Pb3ZrTi2O9 in Pm, #6 was studied in PBE+U, where its mean electron effective mass equals 0.35 electron masses.
Within r2SCAN+D3(BJ), ordered Ge1.5Si1.5N4 in Cc, #9 (at 5 GPa) is found to have a mean electron effective mass of 0.40 electron masses.
Within optB88-vdW, Hf3SSe5 in R3 is found to have a mean electron effective mass of 0.50 electron masses.
Within PBE, hexagonal InGaO3 (at 3 GPa) is found to have a mean electron effective mass of 0.19 electron masses.